Calculated properties

Mg2NiNb2O8 in C2/c, No. 15
functional: r2SCAN+U
ΔHf: -2.78 eV per atom

W6Mo in R-3, (21-30) surface
functional: r2SCAN
surface formation energy: 3.63 J/m2

Fe2Rh5Ge in P4/mmm, No. 123
functional: r2SCAN
ΔHf: -0.21 eV per atom

HfPS in Immm, No. 71
functional: HSE06
calculated band-gap energy: 0.00 eV

CoBe4 in I4/m
functional: OFR2
ΔHf: -0.19 eV per atom

ThSbTe in P4/nmm, No. 129
functional: r2SCAN
ρ: 8.80 g cm⁻³
energy above the convex hull of competing phases: -44 meV atom⁻¹
cohesive energy: 4.79 eV per atom
DOS at the Fermi level: 0.40 per eV per atom

TaNbMo in Fmm2
functional: r2SCAN+rVV10
net magnetic moment μ: 0.00 Bohr magnetons per atom

TiNb4In in Cmmm
functional: G₀W₀@r2SCAN
G0W0 electron lifetime at 2 eV: 5.4 fs
G0W0 electron inelastic mean free path at 2 eV: 1.8 nm
G0W0 electron inelastic mean free path at 5 eV: 0.51 nm
G0W0 hole lifetime at 2 eV: 3.4 fs
hole IMFP at 2 eV (G0W0): 1.0 nm

MnFe14Ge in Cmmm
functional: r2SCAN
ρ: 7.92 g cm⁻³
energy above the convex hull of competing phases: 37 meV atom⁻¹
cohesive energy: 4.53 eV per atom
DOS at the Fermi level: 0.64 per eV per atom

gallium dibromide in Pnna, No. 52
functional: HSE06
net magnetic moment μ: 0.00 Bohr magnetons per atom

Sc4Ge3O12 in P-1, No. 2
functional: r2SCAN
ε∞ (r2SCAN): 4.38

copper metavanadate in P-1, No. 2, gap: own, wavelength: 365, period: 100, width: 30, height: 150
functional: Meep, on r2SCAN+U
extinction ratio of the wire grid at 365 nm: 10.6 dB
WGP transmittance at 365 nm: 79 %